Computed values

## H atom loss from gaseous MoH3 to form MoH2
r²SCAN-D4//ωB97X-D3(BJ) results
remark: not checked against measurements
bond dissociation energy at 0 K: 2.44 eV

## a-In–Ga–Zn–O with cation ratio In:Ga:Zn = 10:1:1, In atom (bonded to 5 O and 1 H; to 6 O without the defect; 2.01 Å from the defect) at an O vacancy holding one H (charge -1; as H on metal; the missing O was bonded to 3 In; nearest metals In at 2.1 Å, In at 2.2 Å, In at 2.4 Å, Ga at 2.9 Å and In at 3.5 Å)
r2SCAN results
remark: not checked against measurements; a learned potential made the glass; it may ionize in a larger cell; metals trap two of the electrons, and in HSE06 such forms are almost never as stable as charge +1; includes a lasting rearrangement of the glass; without the cell's charged background, about 0.2 eV higher per unit of positive charge; with the core hole its sign may differ
ΔE_B(In 1s, initial state) with respect to the pristine-film In average: 0.10 eV
In 1s BE shift (initial state only, same atom, defective minus pristine): 0.53 eV

## ordered Ge0.25Si0.75 [P-4m2], Mn_Si, ordered alloy, Wyckoff 2g, site coordination 2 Si + 2 Ge, d_avg = 2.38 Å
r²SCAN with HSE06 band edges results
remark: this method missed its lab check
maximum stable charge state: 1 e
lowest stable net charge: -1 e

## interstitial O at the coincidence interface of Al3Sc(111) with Ti-terminated TiN(111), one solute atom per 0.87 nm², matched at 1:4 surface cells, rotated by 0°, TiN strained by -3.4% and -3.4%
PBEsol results
remark: not checked against measurements; an idealized interface, with no sites tried inside the TiN
most negative segregation energy from an interstitial site in bulk Al3Sc (negative if segregation is favoured): -0.46 eV

## SnAuY [P63mc], geometry optimized at the r²SCAN level
r2SCAN results
Sharvin conductance per unit area through the (0001) plane: 0.0474 ×10¹⁵ S/m²
Sharvin conductance per unit area through the (10-10) plane: 0.0705 ×10¹⁵ S/m²
Sharvin conductance per unit area through the (11-20) plane: 0.0730 ×10¹⁵ S/m²
Sharvin conductance per unit area through the (10-11) plane: 0.0674 ×10¹⁵ S/m²

## random bcc W0.25Mo0.75 alloy
r2SCAN results
mean Bader charge of Mo: 0.05 e
mean Bader charge of W: -0.14 e

## α-quartz silicon dioxide [P3221], Cu_Si, charge +1, spin 2, about C2 symmetry, nucleus: Si with 4 O at 1.60 to 1.65 Å, 3.08 Å from the atom with the most spin, mean of 2 alike
PBEsol on HSE06 geometries results
remark: a lower, rearranged state exists
N↑ − N↓ in the atom's Voronoi cell: 0.005 electrons

## reaction MoO2(acac)2(g) + 7/4 BH3(g) → Mo(s) + 7/4 BH2OC(CH3)(CHC(CH3)(O))(g) + 5/4 CO2(g) + 7/4 H2(g), acac: acetylacetonate
RPBE//rev-vdW-DF2 results
remark: this method missed its lab check, putting depositions too far uphill
reaction energy (electronic): -1.61 eV
ΔG at 200 °C with each gas at 1 bar: -2.88 eV
ΔG at 300 °C with each gas at 1 bar: -3.12 eV
ΔG at 400 °C with each gas at 1 bar: -3.35 eV